Simulation summary

* Co7Hf4Si6 (Im-3m), Au incorporated on the Co sublattice (Au_Co) (6-fold site), 1 in 14: revTPSS (remark: doubtful: it includes the strain energy of another functional's geometry) substitutional energy 1.35 eV
* Ag3KTe2(110) surface (C2/m), 8.6 Å film: r2SCAN meta-GGA conduction band minimum below the vacuum level 2.97 eV
* LiScPdGe (F-43m): DFT-LDA theoretical band-gap energy 0.63 eV
* AlW4NbN6 (P3m1), Mo incorporated on the W sublattice (Mo_W) (site 4 of 4), 25% Mo: MS2 electronic density of states near the Fermi level (within about 0.4 eV) 0.591 states/eV per atom
* NiPt4Co2Fe3(110) surface (Pmm2), 6.4 Å film: r2SCAN meta-GGA magnetization M 1.60 Bohr magnetons per atom
* V2MoTe6 (C2/m), sheet, 2 layers: HSE06+D3(BJ) theoretical band-gap energy 0.00 eV
* MnYGe(100) surface (P4/nmm), 11.8 Å film: r2SCAN meta-GGA (remark: doubtful) workfunction 3.67 eV
* SnIrRuTi (I-4m2), Bi incorporated on the Sn sublattice (Bi_Sn), 1 in 8: r2SCAN meta-GGA lattice constant a 4.220 angstrom, cell parameter along the c axis 7.047 angstrom, average distance from the impurity site to the 12 nearest atoms 2.862 angstrom, relative change in volume per atom 0.717 %
* Co2YSiP (I4mm), Ni incorporated on the Co sublattice (Ni_Co), 1 in 10: r2SCAN meta-GGA electronic density of states near the Fermi level (within about 0.4 eV) 0.468 states/eV per atom, spin polarisation in the vicinity of the Fermi level 16.22 %, total spin moment ms of the cell 6.222 μB, maximum atom-resolved spin moment 0.761 μB
* YLa3O6 (R-3), P incorporated on the O sublattice (P_O) (site 1 of 2), 1 in 24: DFT (PBEsol) substitutional energy 6.93 eV
* AgCuLa2Ba2O8 (Amm2): PBEsol+DMFT largest screened d-shell local moment in the paramagnetic phase 0.000 μB, largest equal-time local magnetic moment of any d shell 0.420 μB
* Ga5RuSc (P4/mmm), neutral Sc vacancy (V_Sc), 28-atom cell, from the pure elements: DFT (PBEsol) defect formation enthalpy ΔHf 2.84 eV
* Ni15CoFe4 (P4/mmm): MS-PBEl (remark: doubtful: it includes the strain energy of another functional's geometry) ΔEf -0.10 eV atom⁻¹
* NiPt6Co5 (Immm): MACE-MPA-0 (machine-learned potential) ΔEf -0.09 eV atom⁻¹
* Cu3AsS4 (P-43m), W incorporated on the Cu sublattice (W_Cu), 1 in 12: r2SCAN+SOC electronic density of states near the Fermi level (within about 0.4 eV) 0.315 states/eV per atom
* AuRbC2 (P4/mmm): HSE06 hybrid DFT theoretical minimum direct band gap 3.191 eV
* Sn2GeS3, two-dimensional structure: WC (remark: doubtful: it includes the strain energy of another functional's geometry) ΔE_mix vs. isostructural 2D GeS and 2D SnS 4.527 meV/atom
* Ta2Ba2O7 (C2/m): DFT (PBEsol) bulk elastic modulus 56 GPa
* FeNa2Br4 (Cmmm), Cl incorporated on the Br sublattice (Cl_Br) (5-fold site), 12.5% Cl: r2SCAN meta-GGA total spin moment ms of the cell 8 μB, maximum atom-resolved spin moment 3.633 μB
* Pt2FeV(100) surface (Pmmn), 6.4 Å film: DFT (PBEsol) (remark: doubtful) workfunction 5.09 eV
* Ni3Ga2Al (P-3m1), (10-10) surface, 10.5 Å film: r2SCAN+rVV10 workfunction 4.83 eV
* Au8W3Mo (Imm2): EAM (force field) polycrystalline shear modulus in the Voigt-Reuss-Hill approximation 31.30 GPa, aggregate Young's modulus Y (VRH) 88.36 GPa, highest Gamma-point phonon wavenumber of the calculated cell 154.1 1/cm, ΔE_mix vs. Cmcm MoAu2 and Cmcm WAu2 1.550 meV/atom, Hill-averaged Poisson ratio 0.411, longitudinal wave velocity of the polycrystalline aggregate 3.444 km s⁻¹
* Ga4InP2Sb3 (Cm): r2SCAN+SOC electronic density of states near the Fermi level (within about 0.4 eV) 0.027 states/eV per atom
* PtSnZr2Se8 (P3m1), S incorporated on the Se sublattice (S_Se) (site 3 of 8), 1 in 32: HSE06+D3(BJ) theoretical largest energy gap near the Fermi level 0.209 eV, theoretical energy gap between occupied and unoccupied states 0.209 eV
* FeCu2Al4 (R-3m): SevenNet-0 (machine-learned potential) bulk elastic modulus 127 GPa
* Pd3BaGe (Imma), Ag incorporated on the Pd sublattice (Ag_Pd) (site 2 of 2), 1 in 18: GAM electronic density of states near the Fermi level (within about 0.4 eV) 0.440 states/eV per atom
* L12 Pt3Ti: HISS electronic density of states near the Fermi level (within about 0.4 eV) 0.292 states/eV per atom
* AlCu2Ba(010) surface (Pmmn), 13.9 Å film: HSE06 hybrid DFT (remark: doubtful: it includes the strain energy of another functional's geometry) surface formation energy 0.82 J m⁻²
* WTl2Br6(101) surface (I4/m), 11.7 Å film: r2SCAN meta-GGA ⟨dNN⟩ 2.705 angstrom, slab thickness between the outermost nuclei 9.054 angstrom, shortest interatomic distance d_min 2.503 angstrom
* CuAu-ordered InCuS2 (P-4m2), Fe incorporated on the Cu sublattice (Fe_Cu), 1 in 8: r2SCAN meta-GGA total spin moment ms of the cell 3.074 μB, maximum atom-resolved spin moment 2.804 μB
* NbTiHfTe6 (Cm): HSE06+D3(BJ) ΔEf -0.73 eV atom⁻¹
* A15 AlMo3, Pd incorporated on the Al sublattice (Pd_Al), 1 in 8: r2SCAN+SOC substitutional energy 1.62 eV